Simulation summary

formula; case; functional; remark; result
α-cristobalite SiO2(101) with 4.9 NH2 per nm²; "band of the wag of NH2 bonded to Hf and Si (the lower in wavenumber of 2 such; one mode per cell) at the reacting site after the step N-H* + HfCl4 → N-HfCl3* + HCl, 1.6 nm² cell"; HSE06-D3(BJ); "such values missed their lab check in r2SCAN+rVV10; one of several forms of this termination; the product may have lower forms"; harmonic wavenumber 912 cm-1
clean Si(111)-2×2 with adatoms; band of the symmetric Si-H stretch of SiH3 bonded to Si (one mode per cell) at the reacting site after the step Si2H6(g) → Si2H5* + H* (at an adatom and the nearest rest atom (bare Si and bare Si)), supercell cross-section 1.5 nm²; DFT (PBEsol); the product may have lower forms; harmonic wavenumber 2136 cm-1
hydroxylated m-HfO2(-111) (2.3 terminal OH and 2.3 μ-OH per nm²); band of the O-H stretch of OH bonded to Hf (one mode per cell) at the reacting site before the step OH* + EtSH → SEt* + H2O, supercell cross-section 1.3 nm²; DFT (PBEsol); such values missed their lab check in r2SCAN+rVV10; harmonic wavenumber 3704 cm-1
β-Si3N4(0001) with surface densities of 6.0 nm⁻² for NH2 and 6.0 nm⁻² for NH; band of the symmetric N-H stretch of weakly hydrogen-bonded NH2 bonded to Hf and Si (one mode per cell) at the reacting site before the step N-HfCl3* + NH3 → N-HfCl2(NH2)* + HCl (earlier: HfCl4 binds at N-H and loses Cl as HCl), supercell cross-section 1.5 nm²; r²SCAN+rVV10; such values missed their lab check in r2SCAN+rVV10; "harmonic wavenumber 3458 cm-1; harmonic wavenumber with D in place of H 2501 cm-1"